Computed values

With optB88-vdW on rev-vdW-DF2 geometries, we obtain for an ordered monolayer of the thiol C12H10S (R-SH → RS* + H*, R = biphenyl-4-yl, H* on a surface anion) on bare (-111)-oriented monoclinic HfO<sub>2</sub> surface (4.58 molecules per nm², 2 per cell) (remark: not checked against measurements; protons moved, so the layer isn't quite the equation's product) a SAM formation energy per molecule vs the unfunctionalized surface and gas-phase precursor (negative if exothermic) of -1.89 eV. With rev-vdW-DF2, we obtain for an ordered monolayer of the thiol C7H8S (R-SH → RS* + ½ H2, R = benzyl) on bare Au(111) surface (3.92 molecules per nm², 2 per cell) (remark: not checked against measurements; without the metal adatoms that real thiolates bind; without the herringbone reconstruction) a SAM formation energy per molecule vs the unfunctionalized surface and gas-phase precursor (negative if exothermic) of -0.94 eV and an energy change per unit area on reaction of the gas with the uncoated surface (negative if energy is released) of -3.7 eV/nm². Calculations on an ordered monolayer of the amine C4H11N (R-NH2 → RNH2*, R = butyl) on bare Mo(110) surface (3.58 molecules per nm², 1 per cell) with optB88-vdW on rev-vdW-DF2 geometries (remark: not checked against measurements) yield a SAM formation energy per molecule vs the unfunctionalized surface and gas-phase precursor (negative if exothermic) of -1.51 eV. With BEEF-vdW on rev-vdW-DF2 geometries, we obtain for an ordered monolayer of the thiol C4H10S (R-SH → RS* + H*, R = butyl, H* on a surface anion) on bare (-111)-oriented monoclinic ZrO<sub>2</sub> surface (2.25 molecules per nm², 1 per cell) (remark: not checked against measurements) a SAM formation energy per molecule vs the unfunctionalized surface and gas-phase precursor (negative if exothermic) of -1.13 eV. With optB88-vdW on rev-vdW-DF2 geometries, we obtain for an ordered monolayer of the phosphonic acid C18H39O3P (R-PO(OH)2 → RPO3H* + ½ H2, R = octadecyl) on bare Cu(111) surface (4.55 molecules per nm², 1 per cell) (remark: not checked against measurements) a SAM formation energy per molecule vs the unfunctionalized surface and gas-phase precursor (negative if exothermic) of -3.50 eV. Calculations on an ordered monolayer of the phosphonic acid C11H25O4P (R-PO(OH)2 → RPO3H* + H*, R = 11-hydroxyundecyl, H* on a surface anion) on Al<sub>2</sub>O<sub>3</sub>(0001) (α phase, clean surface) (2.56 molecules per nm², 1 per cell) with BEEF-vdW on rev-vdW-DF2 geometries (remark: not checked against measurements; protons moved, so the layer isn't quite the equation's product; includes a rearrangement of the surface) yield a SAM formation energy per molecule vs the unfunctionalized surface and gas-phase precursor (negative if exothermic) of -4.72 eV. Calculations on an ordered monolayer of the thiol C4H10S (R-SH → RS* + ½ H2, R = butyl) on bare TiN(100) (3.74 molecules per nm², 1 per cell) with r2SCAN+rVV10 on rev-vdW-DF2 geometries (remark: not checked against measurements) yield a SAM formation energy per molecule vs the unfunctionalized surface and gas-phase precursor (negative if exothermic) of -1.58 eV and a substrate work function before coating of 2.80 eV. With optB88-vdW on rev-vdW-DF2 geometries, we obtain for an ordered monolayer of the thiol C10H5F17S (R-SH → RS* + H*, R = 1H,1H,2H,2H-perfluorodecyl, H* on a surface anion) on bare wurtzite ZnO(10-10) (2.98 molecules per nm², 1 per cell) (remark: not checked against measurements) a SAM formation energy per molecule vs the unfunctionalized surface and gas-phase precursor (negative if exothermic) of -3.10 eV.